Simulation summary

When c-[C(C(CH2)(CH3))CHCHC(CH3)CHCH] adsorbed on Ru(10-11) is calculated with r2SCAN+rVV10//rev-vdW-DF2 (remark: the same calculation in rev-vdW-DF2 missed its lab check), the ΔE_ads (negative for stable adsorption) is -4.74 eV and the reaction energy of formation from gaseous CH4 and gaseous H2 is 6.59 eV.
We ran optB88-vdW//rev-vdW-DF2 on SiH3N(CH3)2 adsorbed on W(110) (remark: the same calculation in rev-vdW-DF2 missed its lab check) and found that its ΔE_ads (negative for stable adsorption) is -3.11 eV and its ΔE_form (ref. CH4(g), NH3(g), SiH4(g), H2(g)) is -1.53 eV.
When SiBr3CH3* on Si-terminated TaSi2(10-12) is calculated with optB88-vdW//rev-vdW-DF2 (remark: the same calculation in rev-vdW-DF2 missed its lab check), the ΔE_ads (negative for stable adsorption) is -0.64 eV and the ΔE_form (ref. CH4(g), SiH4(g), HBr(g), H2(g)) is -2.96 eV.
When SiH2(NHtBu)2 adsorbed on amorphous HfO2 with 6.7 OH per nm² (adsorbed as the whole molecule, 0.42 per square nanometre) is calculated with HSE06-D3//r2SCAN+rVV10 (remark: not checked against measurements; one small patch, and a learned potential made the glass), the binding energy to the surface (negative if bound) is -1.57 eV.